{"compound": "Zr₄Zn₂ON", "space_group": "Amm2, no. 38", "method": "DFT-PBEsol", "volume [Å^3/atom]": 15.1}
{"compound": "Ra2CaWO6", "space_group": "Fm-3m", "system": "(110) surface, 12.0 Å film", "method": "DFT-r2SCAN", "ionization energy [eV]": 5.24}
{"compound": "Cu₂₁Si₂Ge", "space_group": "Immm, no. 71", "method": "DFT-r2SCAN", "volume [Å^3/atom]": 11.6}
{"compound": "Li2PdI6", "system": "Na substituting for Li in a sheet, 1 in 8", "method": "AM05", "ionization energy [eV]": 6.12}
{"compound": "Zr₃SnO₈", "space_group": "I4̄2m, no. 121", "method": "DFT-HSE06", "remark": "doubtful: the cell and its end members may not have kept one structure", "ΔE_mix vs. P42/nmc ZrO₂ and P42/nmc SnO₂ [meV per atom]": -11.85}
{"compound": "BaPt2GeBi", "space_group": "P21/m", "system": "(100) surface, 9.5 Å film", "method": "HSE12", "electron work function [eV]": 3.47}
{"compound": "NbV₄Pt₅", "space_group": "P4/mmm, no. 123", "method": "DFT-PBEsol", "volume [Å^3/atom]": 14.2}
{"compound": "Ga₄TeS₃", "space_group": "Cm, no. 8", "system": "atomically thin sheet, 2 layers", "method": "HSE06+D3", "calculated VBM–CBM gap [eV]": 1.98}
{"compound": "In4Ga3Sb7", "space_group": "R3", "system": "neutral Sb interstitial, 28-atom cell, from the pure elements", "method": "MS-PBEl", "remark": "doubtful: it includes the strain energy of another functional's geometry", "defect formation enthalpy ΔHf [eV]": 2.75}
{"compound": "TiNb2Ni3Cu3Al3", "space_group": "Imm2", "method": "DFT-r2SCAN", "calculated VBM–CBM gap [eV]": 0.00}
{"compound": "Pb₈Te", "system": "(001) slab, about 10 Å thick, with Sn for the outermost Pb", "method": "DFT-HSE06", "calculated VBM–CBM gap [eV]": 0.00}
{"compound": "beta-Ge₃N₄", "space_group": "P6₃/m, no. 176", "system": "Cu-for-Ge substitution, 1 in 18", "method": "DFT-HSE06", "unit-cell parameter a [angstrom]": 8.035, "unit-cell edge length c [angstrom]": 3.088, "average distance from the dopant site to its 4 nearest neighbors [angstrom]": 1.890, "volume change per atom [%]": 0.729}
{"compound": "(110) Nb₅Te₄ surface", "space_group": "I4/m, no. 87", "system": "14.5 Å film", "method": "DFT-HSE06", "calculated VBM–CBM gap [eV]": 0.00}
{"compound": "(100) AgBiSF₂ surface", "space_group": "Cmcm, no. 63", "system": "5.7 Å film", "method": "DFT-HSE06", "electron affinity (EA) [eV]": 3.57}
{"compound": "(110) FeBiO₄ surface", "space_group": "I4₁md, no. 109", "system": "4.8 Å film", "method": "DFT-HSE06", "net spin moment [μB per atom]": 0.50}
{"compound": "Ba₂SrCaTe₄", "space_group": "P2/m, no. 10", "method": "B3LYP", "calculated VBM–CBM gap [eV]": 2.77}
{"compound": "(112̄0) HfTi₂C₂ surface", "space_group": "R3̄m, no. 166", "system": "9.4 Å film", "method": "DFT-r2SCAN", "⟨dNN⟩ [angstrom]": 2.083, "film thickness (nucleus to nucleus) [angstrom]": 7.784, "minimum nearest-neighbour distance [angstrom]": 1.962}
{"compound": "Bi₄STe₅", "space_group": "P1, no. 1", "system": "Se-for-Te substitution (site 5 of 5), 1 in 15", "method": "r²SCAN+D3(BJ)", "unit-cell parameter a [angstrom]": 4.318, "b-axis length [angstrom]": 7.470, "unit-cell edge length c [angstrom]": 10.62, "average distance from the dopant site to its 3 nearest neighbors [angstrom]": 2.891, "volume change per atom [%]": -1.254}
{"compound": "V₂CS", "space_group": "R3̄m, no. 166", "method": "DFT-r2SCAN", "volume [Å^3/atom]": 11.4}
{"compound": "(100) V₂In surface", "space_group": "I4/mmm, no. 139", "system": "4.7 Å film", "method": "DFT-HSE06", "remark": "doubtful: it includes the strain energy of another functional's geometry", "E_surf [J/m2]": 1.96}
{"compound": "Sn₂O₃", "space_group": "C2/m, no. 12", "method": "rVV10", "remark": "doubtful", "direction-averaged hole mass mh (harmonic mean) [m0]": 1.015}
{"compound": "Ga₆N₅Sb", "space_group": "Pm, no. 6", "method": "DFT-r2SCAN", "unit-cell parameter a [angstrom]": 5.908, "b-axis length [angstrom]": 3.300, "unit-cell edge length c [angstrom]": 8.400}
{"compound": "Cs2IrF6", "space_group": "Fm-3m", "system": "neutral F interstitial, 36-atom cell, from the pure elements", "method": "DFT-r2SCAN", "remark": "doubtful: the reference from which the result counts may be unsound", "defect formation enthalpy ΔHf [eV]": -0.46}
{"compound": "(110) SrSn₂Te₃ surface", "space_group": "Pmc2₁, no. 26", "system": "8.0 Å film", "method": "DFT-r2SCAN", "electron affinity (EA) [eV]": 3.37}